When an As vacancy near the Al₂O₃/In-terminated InAs(001) interface (2.0 Å into the InAs from interface 1, the upper cation-terminated (001) face of InAs against Al₂O₃, site bonded to 4 In) is calculated with HISS (remark: one site in one model; shallow levels aren't counted; a nearby site is lower; a lower state of another sort isn't counted; includes a wider rearrangement of the stack; the defect moves or rebonds away from this site), the stable charge state q at E_F = E_V (InAs) is 3 e and the stable charge state at the CBM of InAs is 1 e.